{"compound": "ZrO(SO4) (zirconyl sulfate)", "space_group": "Cmc2_1", "method": "r²SCAN", "high-frequency dielectric constant": 2.82}
{"compound": "Sb2O3 (antimony trioxide)", "space_group": "C2/m", "method": "r2SCAN+rVV10", "heat of formation [eV/atom]": -1.4, "measured": "Sb2O3 (cubic, Fd-3m): formation enthalpy -708.8 kJ/mol (298 K)"}
{"compound": "TlReO4", "space_group": "Pnma", "method": "r²SCAN", "net magnetic moment μ [μ_B/atom]": 0.0}
{"compound": "KBCl4 (potassium tetrachloroborate)", "space_group": "Pnma", "system": "gap: G0W0", "method": "the Bethe-Salpeter equation (on r2SCAN's bands)", "BSE binding energy of the lowest singlet exciton [eV]": 1.781, "energy offset ΔE of the lowest optically bright exciton from the lowest singlet state [meV]": 620, "offset above S_1 of the lowest singlet exciton that is not optically dark [meV]": 3, "total oscillator strength f_tot of the first bright exciton [per nm³]": 0.39, "f_osc (first bright exciton, optimal polarization) [per nm³]": 1.2, "energy of the lowest singlet exciton relative to the lowest triplet [meV]": 470.3}